{"formula": "Sc2O", "sg": "#224", "xc": "r²SCAN+rVV10", "shear modulus of elasticity [GPa]": 33, "Young's modulus [GPa]": 90}
{"formula": "(100) VTa3Sr4O12 surface", "sg": "#229", "xc": "r²SCAN", "electron work function [eV]": 2.30}
{"formula": "HfRu2Si", "sg": "#225", "xc": "r²SCAN", "magnetization M [μB per atom]": 0.00}
{"formula": "Cd5Ag6La", "sg": "#88", "xc": "r²SCAN", "bulk modulus [GPa]": 79}
{"formula": "Sn2HfS4", "sg": "#62", "xc": "HSE06 with spin-orbit coupling where it matters, over all directions", "electron effective mass [m_0]": 0.77}
{"formula": "willemite-II silicon nitride", "sg": "#220", "observed": "Si3N4 (α, P31c): cohesive energy = 3993.2 kJ/mol; Si3N4 (β, P63/m): density = 3.196 g/cm³ (x-ray diffraction)", "xc": "r²SCAN", "mass density [g/cm^3]": 3.48, "formation energy with respect to competing phases [meV/atom]": 100, "cohesion energy [eV per atom]": 5.92}
{"formula": "Al5Au3Sc2", "sg": "#36", "xc": "r²SCAN", "V/N [Å^3/atom]": 17.7}
{"formula": "Na3Au5S4", "sg": "Ccc2", "xc": "r²SCAN", "mass density [g/cm^3]": 7.12, "formation energy with respect to competing phases [meV/atom]": 2, "cohesion energy [eV per atom]": 3.30}
{"formula": "SnAgCu2P7", "sg": "#11", "case": "temperature: 600, bands: hse06, carriers: electrons, doping: 19", "xc": "AMSET without the carriers' screening of phonons (r²SCAN's bands fitted to HSE06's, with spin-orbit coupling)", "ratio of POP to total scattering rate for electrons in the pristine crystal at T = 600 K [%]": 76, "Fröhlich scattering rate for electrons in the pristine material at 600 K [per ps]": 12.5, "n-type electrical conductivity from AMSET at a carrier density of 10¹⁹ cm⁻³ and T = 600 K [S/cm]": 180, "Seebeck coefficient calculated with AMSET at 600 K and an electron concentration of 10¹⁹ cm⁻³ [uV/K]": -435}
{"formula": "DyCa4O5", "sg": "#194", "xc": "r²SCAN", "shear modulus of elasticity [GPa]": 85, "Young's modulus [GPa]": 206}
{"formula": "sodium azide", "sg": "#12", "xc": "r²SCAN", "magnetization M [μB per atom]": 0.00}
{"formula": "NbSnGaO6", "sg": "#113", "xc": "HSE", "computed band gap [eV]": 3.90}
{"formula": "VMg4O5", "sg": "#166", "case": "temperature: 300", "xc": "Boltzmann equation in PET-OMat, on a structure that the potential relaxed and DFT didn't", "phonon MFP at 50% of cumulative κ_L at 300 K from the Boltzmann transport equation with an MLIP [nm]": 15.0, "a-axis lattice thermal conductivity at 300 K (BTE, machine-learned potential) [W/m-K]": 20.21, "bb component of the lattice thermal conductivity tensor at 300 K (BTE with MLIP force constants) [W/m-K]": 20.21, "κ_ph ∥ c (300 K, BTE, ML potential) [W/m-K]": 14.77}
{"formula": "GaBeBO4", "sg": "#146", "case": "temperature: 300", "xc": "r²SCAN", "c-axis κ_lat at 300 K from first-principles Boltzmann transport (r²SCAN) [W/m-K]": 27.92, "phonon thermal conductivity divided by linear expansion coefficient at 300 K from r2SCAN [MW/m]": 8.74}
{"formula": "ScLu2LaBa3O9", "sg": "#107", "xc": "r²SCAN", "enthalpy of formation [eV per atom]": -3.41}
{"formula": "Ga12Pt4Pd", "sg": "#164", "xc": "r²SCAN", "V/N [Å^3/atom]": 17.7}